Calculations on the reaction O-H* + Si(nPr)(OMe)3 → O-Si(nPr)(OMe)2* + MeOH (Si(nPr)(OMe)3 = trimethoxy(propyl)silane) on hydroxylated (-111) surface of monoclinic ZrO2, with 4.5 bridging OH groups per nm² (1.33 nm² supercell) with HSE06-D3(BJ)//r²SCAN+rVV10 (remark: r2SCAN+rVV10 missed its lab check on barriers) yield a transition-state energy (relative to the separated reactants) of -1.95 eV. With optB88-vdW//r²SCAN+rVV10, we obtain for the reaction O-H* + Mo(NtBu)2(NMe2)2 → O-Mo(NtBu)2(NMe2)* + HNMe2 (Mo(NtBu)2(NMe2)2 = bis(tert-butylimido)bis(dimethylamido)molybdenum) at a full inhibitor layer of (dimethylamino)trimethylsilane (bound by SiMe3(NMe2) + H* → SiC3H9* + C2H7N; 2.8 per nm²), less one molecule per cell, on amorphous SiO2 with 4.1 OH/nm² (1.45 nm² supercell) (remark: not checked against measurements; one patch of a glass that a learned potential made; the slab has a lower form) a transition-state energy (relative to the separated reactants) of -0.96 eV, an activation barrier (from the adsorbed state) of 0.09 eV, a reaction energy (from the separated reactants to the adsorbed products) of -1.61 eV and a reaction energy (from the separated reactants to the separated products) of -0.97 eV. With r²SCAN+rVV10, we obtain for the reaction AlMe2(OiPr) → AlMe(OiPr)* + Me* (AlMe2(OiPr) = isopropoxodimethylaluminium) at a full inhibitor layer of butanethiol (bound by BuSH → C4H9S* + ½ H2; 5.7 per nm²), less one molecule per cell, on bare Ru(0001) (1.57 nm² cell) (remark: not checked against measurements; the top may be a constrained point on the way into the layer) a transition-state energy (relative to the separated reactants) of -0.36 eV. Calculations on the reaction HfI4 → HfI3* + I* at a full inhibitor layer of butanal (bound by butanal → C4H7O* + ½ H2; 4.0 per nm²) on pristine W(110) (1.48 nm² supercell) with r²SCAN+rVV10 (remark: not checked against measurements; from a constrained structure, not a true saddle; the inhibitors move aside, over an unknown barrier) yield a transition-state energy (relative to the separated reactants) of 1.21 eV, an activation barrier (from the adsorbed state) of 1.61 eV and a shift of the transition-state energy by the inhibitor (inhibited less uninhibited surface, each at its best site) of 6.40 eV. With rev-vdW-DF2//r²SCAN+rVV10, we obtain for the reaction O-[C3H9Si]* + HfCl4 → O-HfCl3* + [C3H9Si]Cl at a full inhibitor layer of (dimethylamino)trimethylsilane (bound by SiMe3(NMe2) + H* → SiC3H9* + C2H7N; 2.7 per nm²), less one molecule per cell, on Mo native oxide, modeled as a-MoO3 with 4.1 OH/nm² (1.46 nm² supercell) (remark: not checked against measurements; one patch of a glass that a learned potential made) a transition-state energy (relative to the separated reactants) of 0.69 eV, an activation barrier (from the adsorbed state) of 1.66 eV, a reaction energy (from the separated reactants to the adsorbed products) of -0.57 eV and a reaction energy (from the separated reactants to the separated products) of -0.01 eV. Calculations on the reaction [C6H6N]* + MoOF4 → F* + [C6H6N]MoOF3 at a full inhibitor layer of aniline (bound by aniline + OH* → C6H6N* + H2O; 4.5 per nm²), less one molecule per cell, on amorphous Al2O3 with 7.2 OH/nm² (1.11 nm² supercell) with optB88-vdW//r²SCAN+rVV10 (remark: not checked against measurements; from a constrained structure, not a true saddle; one patch of a glass that a learned potential made; the slab has a lower form) yield a transition-state energy (relative to the separated reactants) of -0.29 eV and an activation barrier (from the adsorbed state) of 0.91 eV. With optB88-vdW//r²SCAN+rVV10, we obtain for the reaction Ru(EtCp)2 → Ru(EtCp)* + EtCp* (Ru(EtCp)2 = bis(ethylcyclopentadienyl)ruthenium) at a full inhibitor layer of hexanethiol (bound by HexSH → C6H13S* + ½ H2; 6.1 per nm²) on bare Cu(111) (1.48 nm² cell) (remark: not checked against measurements; from a constrained structure, not a true saddle; the inhibitors move aside, over an unknown barrier) a transition-state energy (relative to the separated reactants) of 11.41 eV, an activation barrier (from the adsorbed state) of 11.99 eV and a shift of the transition-state energy by the inhibitor (inhibited less uninhibited surface, each at its best site) of 11.64 eV. Calculations on the reaction O-H* + Ru(tmm)(CO)3 → O-Ru(CO)3(tmm·H)* (Ru(tmm)(CO)3 = tricarbonyl(trimethylenemethane)ruthenium) at a full inhibitor layer of trimethoxy(propyl)silane (bound by Si(nPr)(OMe)3 + H* → SiC5H13O2* + CH4O; 2.5 per nm²) on amorphous HfO2 with 6.7 OH per nm² (1.19 nm² cell) with rev-vdW-DF2//r²SCAN+rVV10 (remark: not checked against measurements; from a constrained structure, not a true saddle; one patch of a glass that a learned potential made) yield a transition-state energy (relative to the separated reactants) of 3.30 eV, an activation barrier (from the adsorbed state) of 3.74 eV and a shift of the transition-state energy by the inhibitor (inhibited less uninhibited surface, each at its best site) of 2.77 eV. With r²SCAN+rVV10, we obtain for the reaction [C4H9S]* + Hf(NMe2)4 → NMe2* + [C4H9S]Hf(NMe2)3 (Hf(NMe2)4 = tetrakis(dimethylamido)hafnium) at a full inhibitor layer of butanethiol (bound by BuSH → C4H9S* + ½ H2; 5.4 per nm²) on bare Pt(111) (1.67 nm² cell) (remark: not checked against measurements; a surface atom is drawn up, over an unknown barrier; an inhibitor lifts off the surface, over an unknown barrier; from a constrained structure, not a true saddle) a transition-state energy (relative to the separated reactants) of 2.80 eV and an activation barrier (from the adsorbed state) of 3.42 eV. With optB88-vdW//r²SCAN+rVV10, we obtain for the reaction Ru(EtCp)2 → C14H17Ru* + H* (by C-H scission; Ru(EtCp)2 = bis(ethylcyclopentadienyl)ruthenium) at a full inhibitor layer of acetic acid (bound by AcOH → C2H3O* + O* + ½ H2; 3.9 per nm²) on pristine Mo(110) (1.54 nm² supercell) (remark: not checked against measurements) a transition-state energy (relative to the separated reactants) of 0.75 eV, an activation barrier (from the adsorbed state) of 1.93 eV, a shift of the transition-state energy by the inhibitor (inhibited less uninhibited surface, each at its best site) of 3.23 eV and a reaction energy (from the separated reactants to the adsorbed products) of -0.17 eV. Calculations on the reaction [C5H9O2]* + HfCp(NMe2)3 → NMe2* + [C5H9O2]Hf(C5H5)(NMe2)2 (HfCp(NMe2)3 = (cyclopentadienyl)tris(dimethylamido)hafnium) at a full inhibitor layer of pivalic acid (bound by tBuCOOH + NH2* → C5H9O2* + NH3; 3.4 per nm²), less one molecule per cell, on amorphous Si3N4 with 4.3 NH2 and 4.3 NH per nm² (1.16 nm² cell) with r²SCAN+rVV10 (remark: not checked against measurements; from a constrained structure, not a true saddle; its edge-sharing tetrahedra may be unusually reactive; one patch of a glass that a learned potential made; the slab has a lower form) yield a transition-state energy (relative to the separated reactants) of 3.63 eV and an activation barrier (from the adsorbed state) of 4.45 eV. Calculations on the reaction B-C + NH3 → B-NH2 + H-C of one molecule with one B-C bond in a-SiBCN (8 at.% H, Si28B24N54C8H10 supercell) (minimum from a search over such bonds) with PBE0-D3(BJ) on r²SCAN+rVV10 geometries (remark: barely checked against measurements; the glass is a bond-switching model; this glass's gap and easiest reactions may be those of defects; probably about 0.2 eV too low, to judge by coupled cluster on molecules) yield a transition-state energy (relative to the free gas and the empty glass) of -0.44 eV. With r²SCAN+rVV10, we obtain for the reaction B-O + NH3 → B-NH2 + H-O of one molecule with one B-O bond in amorphous Si30B8O72 (borosilicate glass, 4 B : 15 Si) (one representative 1.36 Å B–O bond in a 145° B–O–Si linkage, with 3 O ligands on the attacked B and 1 B and 1 Si on the leaving O) (remark: barely checked against measurements; the glass is a bond-switching model; probably about 0.2 eV too low, to judge by coupled cluster on molecules) a transition-state energy (relative to the free gas and the empty glass) of 0.79 eV. Calculations on the reaction C4H10O3P* + H2 → BuPO3H2 + H* at a full inhibitor layer of butylphosphonic acid (bound by BuPO3H2 + OH* → PC4H10O3* + H2O; 5.6 per nm²) on Cu2O(100) with 5.6 bridging OH per nm² (a model of copper's native oxide) (1.43 nm² cell) with rev-vdW-DF2//r²SCAN+rVV10 (remark: r2SCAN+rVV10 missed its lab check on layers' densities and losses; a higher saddle may lie on the way; a lower path may exist) yield a transition-state energy (relative to the separated reactants) of 1.50 eV and a largest barrier from a minimum on the path itself of 0.62 eV. With rev-vdW-DF2//r²SCAN+rVV10, we obtain for the reaction RuO4 → RuO3* + O* at a full inhibitor layer of trimethoxy(propyl)silane (bound by Si(nPr)(OMe)3 → SiC5H13O2* + CH3O*; 1.7 per nm²) on TiN (100), bare (1.78 nm² supercell) (remark: not checked against measurements; an unconfirmed saddle; other bonds change too) a transition-state energy (relative to the separated reactants) of -9.92 eV and a shift of the transition-state energy by the inhibitor (inhibited less uninhibited surface, each at its best site) of -4.30 eV. With rev-vdW-DF2 on r²SCAN+rVV10 geometries, we obtain for the reaction Si-O + NH3 → Si-NH2 + H-O of one molecule with one Si-O bond in carbon-doped oxide (SiCOH) with one CH3 for every three Si (amorphous Si30C10O55H30 model) (at one 1.63 Å bond selected for a low product energy, attacked Si coordinated by 3 O and 1 C, leaving O by 2 Si, Si–O–Si angle 151°) (remark: barely checked against measurements; the glass is a bond-switching model; probably about 0.2 eV too low, to judge by coupled cluster on molecules) a transition-state energy (relative to the free gas and the empty glass) of 1.08 eV and an activation barrier (from the molecule's lowest state beside the bond) of 1.25 eV.